DFT results

[r2SCAN+rVV10] LiCd2AlTe4 [I-42m]: magnetic moment = 0.00 μB/atom
[HSE06] monoclinic BaAlGeN3 [No. 9]: magnetic moment = 0.00 μB/atom
[PBE0] monoclinic NaAcN2H2 [No. 12]: magnetic moment = 0.00 μB/atom
[r2SCAN] Co5Zn8 [I-43m]: magnetic moment = 0.00 μB/atom
[r2SCAN] monoclinic KNaBa7Al12O24Te [No. 6]: magnetic moment = 0.00 μB/atom
[r2SCAN+rVV10] tetragonal MgSnN2 (magnesium tin nitride) [No. 115]: magnetic moment = 0.00 μB/atom
[r2SCAN+U] MgNbWO6 [P21212] (remark: the magnetic order is undecided): magnetic moment = 0.11 μB/atom
[r2SCAN] rhombohedral Ni4Ga3Te [No. 160]: magnetic moment = 0.00 μB/atom
[r2SCAN+U] Bi2NiO6 [P321] (remark: the magnetic order is undecided): magnetic moment = 0.22 μB/atom
[r2SCAN] Ir2Sn4GeSi [P21]: magnetic moment = 0.00 μB/atom
[r2SCAN+D4] hexagonal MoTe2 (molybdenum ditelluride) [No. 190]: magnetic moment = 0.00 μB/atom
[r2SCAN] LiCu3 [Pmmn]: magnetic moment = 0.00 μB/atom
[r2SCAN+rVV10] monoclinic NaSc36As32Te8 [No. 12]: magnetic moment = 0.00 μB/atom
[r2SCAN+rVV10] HfZr2S6 [P-31m]: magnetic moment = 0.00 μB/atom
[r2SCAN] orthorhombic TaW [No. 65]: magnetic moment = 0.00 μB/atom
[r2SCAN] Cs2Li2HfS4 [P42/mcm]: magnetic moment = 0.00 μB/atom